AlInTaY3Si4 in Pm, no. 6 was studied in DFT-r2SCAN, where its magnetic moment equals 0.00 μB per atom.
YB3O6 in Pbcn, no. 60 was studied in DFT-HSE06, where its magnetic moment equals 0.00 μB per atom.
In5YAs6 in Cm, no. 8 was studied in DFT-r2SCAN, where its magnetic moment equals 0.00 μB per atom.
Within DFT-r2SCAN, Nb3CN in Fddd, no. 70 is found to have a magnetic moment of 0.00 μB per atom.
Within DFT-r2SCAN, AgTlS2 in I-42d, no. 122 is found to have a magnetic moment of 0.00 μB per atom.
Sr12Nd4O15 in Im-3m was studied in DFT-r2SCAN (remark: 4f moments left out), where its magnetic moment equals 0.00 μB per atom.
Nb2TaB2 in P4/mbm, no. 127 was studied in DFT-r2SCAN, where its magnetic moment equals 0.00 μB per atom.
Within DFT-r2SCAN, GdFeNi4 in Pmma is found to have a magnetic moment of 0.47 μB per atom. In experiments on GdFeNi4 (P6/mmm), the saturation moment per atom is 0.542 μB.
InPd2Ti3O in Fd-3m, no. 227 was studied in DFT-PBEsol, where its magnetic moment equals 0.00 μB per atom.
Sn4InSb7 in P-3m1, no. 164 was studied in optB88-vdW, where its magnetic moment equals 0.00 μB per atom.
Within DFT-r2SCAN, Mn2W in P63/mmc, no. 194 is found to have a magnetic moment of 0.00 μB per atom.
InSbSe3 in Pnma was studied in r²SCAN+rVV10, where its magnetic moment equals 0.00 μB per atom.
Al2GaSi4As3 in R3m, no. 160 was studied in r²SCANh, where its magnetic moment equals 0.00 μB per atom.
Within r²SCAN+rVV10, Tl2Sn2S5 in C2/c is found to have a magnetic moment of 0.00 μB per atom.
Within DFT-r2SCAN, CoPaGe in F-43m, no. 216 is found to have a magnetic moment of 0.00 μB per atom.
AsTe2 in C2, no. 5 was studied in r²SCAN+rVV10, where its magnetic moment equals 0.00 μB per atom.